Sc3In (Pm-3m) by DFT (r2SCAN) => nearest neighbours (Sc–In) 3.20 Å, nearest neighbours (Sc–Sc) 3.20 Å
La3Pd2Zn2Si4 (Immm, #71) by DFT (r2SCAN) => nearest neighbours (Si–Si) 2.38 Å, nearest neighbours (Zn–Si) 2.43 Å, nearest neighbours (Pd–Si) 2.46 Å, nearest neighbours (La–Pd) 3.24 Å, nearest neighbours (La–Zn) 3.24 Å
Sr3Cr2TiO9 (C2, #5) by r2SCAN+U => nearest neighbours (Cr–O) 1.87 Å, nearest neighbours (Ti–O) 1.92 Å, nearest neighbours (Sr–O) 2.69 Å
C8H5ClN2O (P21/c, #14) by r2SCAN+rVV10 => nearest neighbours (H–N) 1.04 Å, nearest neighbours (C–H) 1.08 Å, nearest neighbours (C–O) 1.24 Å, nearest neighbours (C–N) 1.29 Å, nearest neighbours (C–C) 1.38 Å, nearest neighbours (C–Cl) 1.73 Å
SrAu2 (P6/mmm, #191) by DFT (r2SCAN) => nearest neighbours (Au–Au) 2.74 Å, nearest neighbours (Sr–Au) 3.37 Å
Ag2CoCr2S6 (C2/m) by DFT (r2SCAN) => nearest neighbours (Co–S) 2.25 Å, nearest neighbours (Cr–S) 2.33 Å, nearest neighbours (Ag–S) 2.37 Å
LiV(HPO4)2 (P21212, #18) by r2SCAN+U => nearest neighbours (H–O) 1.00 Å, nearest neighbours (P–O) 1.52 Å, nearest neighbours (Li–O) 1.96 Å, nearest neighbours (V–O) 1.97 Å
Ba2CuAgN (P21/m) by r2SCAN+rVV10 => nearest neighbours (Cu–N) 1.86 Å, nearest neighbours (Cu–Ag) 2.54 Å, nearest neighbours (Ba–N) 2.59 Å
Rb3TlTh2S6 (C2/m) by r2SCAN+rVV10 => nearest neighbours (Th–S) 2.62 Å, nearest neighbours (Tl–S) 3.14 Å, nearest neighbours (Rb–S) 3.19 Å
Zr3PdPt2Zn3 (P-62m, #189) by DFT (r2SCAN) => nearest neighbours (Pd–Zn) 2.58 Å, nearest neighbours (Pt–Zn) 2.68 Å, nearest neighbours (Zr–Pt) 2.80 Å
Cs4(O2)6Cl (Im-3, #204) by DFT (r2SCAN) => nearest neighbours (O–O) 1.26 Å, nearest neighbours (Cs–O) 3.10 Å, nearest neighbours (Cs–Cl) 3.96 Å
K2MnSi3O8 (P1) by r2SCAN+U => nearest neighbours (Si–O) 1.58 Å, nearest neighbours (Mn–O) 2.03 Å, nearest neighbours (K–O) 2.63 Å
Y4SnC2Bi (P-6m2) by DFT (r2SCAN) => nearest neighbours (Y–C) 2.48 Å, nearest neighbours (Y–Sn) 3.32 Å, nearest neighbours (Y–Bi) 3.33 Å
BaPdGa3 (I4mm, #107) by DFT (r2SCAN) => nearest neighbours (Pd–Ga) 2.58 Å, nearest neighbours (Ba–Ga) 3.39 Å
La3BiSe2 (P-3m1) by r2SCAN+rVV10 => nearest neighbours (La–Se) 3.08 Å, nearest neighbours (La–Bi) 3.24 Å
Cu2MgTiS4 (I-42m, #121) by DFT (r2SCAN) => nearest neighbours (Ti–S) 2.29 Å, nearest neighbours (Cu–S) 2.30 Å, nearest neighbours (Mg–S) 2.45 Å